Simulation summary

Cp adsorbed on Ni/Si-terminated NiSi(111) / r2SCAN+rVV10//rev-vdW-DF2 (remark: the same calculation in rev-vdW-DF2 missed its lab check) / formation energy relative to CH4(g) and H2(g) 4.75 eV